Simulation summary

Calculations on an O atom (bonded to 1 In, 1 Ga and 1 Zn; 2.69 Å from the defect) at interstitial H (charge -1; as H on metal; nearest metals Ga at 1.6 Å, Zn at 1.8 Å, Zn at 2.5 Å, Ga at 2.6 Å and Zn at 2.7 Å) in a-InGaZnO4 obtained at a quenching rate of 3 K ps⁻¹ with LAK on r2SCAN geometries (remark: such values missed their lab check; a learned potential made the glass; usually not the lowest form at this charge) yield a ¹⁷O NMR quadrupolar coupling parameter C_Q of 4.11 MHz.

With r2SCAN meta-GGA, we obtain for an O atom (bonded to 1 In and 2 Ga; 3.66 Å from the defect) at an O vacancy holding one H (charge -1; as H on metal; the missing O was bonded to 1 In, 1 Ga and 1 Zn; nearest metals In at 2.2 Å, In at 2.6 Å, Ga at 3.3 Å, Zn at 3.6 Å and Ga at 3.8 Å) in amorphous oxide with a metal composition of In:Ga:Zn = 2:1:1 (remark: such values missed their lab check; a learned potential made the glass; it may ionize in a larger cell; metals trap two of the electrons, and in HSE06 such forms are almost never as stable as charge +1; includes a lasting rearrangement of the glass) a ¹⁷O NMR quadrupolar coupling parameter C_Q of 5.46 MHz and a quadrupole asymmetry parameter η of 0.82.

Calculations on an O atom (bonded to 2 In and 2 Zn at 2.04 to 2.17 Å) in amorphous oxide with a metal composition of In:Ga:Zn = 1:1:2 (sample 1, generated by quenching, no defect introduced) with HSE06 on r2SCAN geometries (remark: such values missed their lab check; a learned potential made the glass) yield a ¹⁷O NMR quadrupolar coupling parameter C_Q of -4.26 MHz.

Calculations on an O atom (bonded to 2 In and 2 Zn at 2.01 to 2.29 Å) in indium zinc oxide (amorphous, 1 In per 3 Zn) (sample 4, generated by quenching, no defect introduced) with HSE06 on r2SCAN geometries (remark: such values missed their lab check; a learned potential made the glass) yield a ¹⁷O NMR quadrupolar coupling parameter C_Q of 3.63 MHz.

With r2SCAN meta-GGA, we obtain for an O atom (bonded to 3 Ga; 3.17 Å from the defect) at an O vacancy (charge 0; the missing O was bonded to 4 Ga; nearest metals Ga at 1.5 Å, Ga at 1.8 Å, Ga at 2.3 Å, Ga at 2.3 Å and Ga at 3.4 Å) in amorphous Ga2O3 (remark: such values missed their lab check; a learned potential made the glass) a ¹⁷O NMR quadrupolar coupling parameter C_Q of 4.40 MHz and a quadrupole asymmetry parameter η of 0.39.

Calculations on an O atom (bonded to 3 In and 1 Zn; 3.21 Å from the defect) at an O vacancy (charge 0; the missing O was bonded to 3 In and 1 Zn; nearest metals In at 1.8 Å, Zn at 1.8 Å, In at 2.5 Å, In at 3.1 Å and Zn at 3.6 Å) in amorphous oxide with a metal composition of In:Ga:Zn = 4:2:3 with HSE06 on r2SCAN geometries (remark: such values missed their lab check; a learned potential made the glass) yield a ¹⁷O NMR quadrupolar coupling parameter C_Q of -2.98 MHz.

Calculations on an O atom (bonded to 2 In and 1 Ga; 2.83 Å from the defect) at interstitial H (charge -1; as a hydroxyl; nearest metals Zn at 2.4 Å, Zn at 2.5 Å, Zn at 2.8 Å, In at 2.9 Å and Ga at 2.9 Å) in amorphous oxide with a metal composition of In:Ga:Zn = 1:3:2 with HSE06 on r2SCAN geometries (remark: such values missed their lab check; a learned potential made the glass; metals trap two of the electrons, and in HSE06 such forms are almost never as stable as charge +1) yield a ¹⁷O NMR quadrupolar coupling parameter C_Q of 4.72 MHz.

With LAK on r2SCAN geometries, we obtain for an O atom (bonded to 2 Ga and 1 Zn; 1.95 Å from the defect) at interstitial H (charge +1; as a hydroxyl; nearest metals Zn at 2.4 Å, In at 2.4 Å, Zn at 2.6 Å, Ga at 2.7 Å and Zn at 2.9 Å) in amorphous oxide with a metal composition of In:Ga:Zn = 2:2:1 (remark: such values missed their lab check; a learned potential made the glass) a ¹⁷O NMR quadrupolar coupling parameter C_Q of 4.67 MHz.

Calculations on an O atom (bonded to 2 In, 1 Ga and 1 Zn; 2.64 Å from the defect) at an O vacancy holding one H (charge +1; as H on metal; the missing O was bonded to 2 In and 1 Zn; nearest metals In at 1.9 Å, Zn at 2.3 Å, In at 2.6 Å, Ga at 2.9 Å and Ga at 3.3 Å) in amorphous In-Ga-Zn oxide (In:Ga:Zn = 3:2:1) with r2SCAN meta-GGA (remark: such values missed their lab check; a learned potential made the glass; includes a lasting rearrangement of the glass) yield a ¹⁷O NMR quadrupolar coupling parameter C_Q of -3.64 MHz and a quadrupole asymmetry parameter η of 0.67.

With LAK on r2SCAN geometries, we obtain for an O atom (bonded to 3 Ga; 2.74 Å from the defect) at an O vacancy (charge 0; the missing O was bonded to 1 In and 2 Ga; nearest metals Ga at 1.6 Å, In at 1.6 Å, Ga at 2.7 Å, Ga at 3.0 Å and In at 3.2 Å) in amorphous In-Ga oxide (In:Ga = 1:1) (remark: such values missed their lab check; a learned potential made the glass) a ¹⁷O NMR quadrupolar coupling parameter C_Q of 5.72 MHz.

Calculations on an O atom (bonded to 1 In and 2 Ga at 1.84 to 2.08 Å) in amorphous oxide with a metal composition of In:Ga:Zn = 1:2:1 (sample 3, generated by quenching, no defect introduced) with r2SCAN with semicore states (remark: such values missed their lab check; a learned potential made the glass) yield a ¹⁷O NMR quadrupolar coupling parameter C_Q of 6.65 MHz.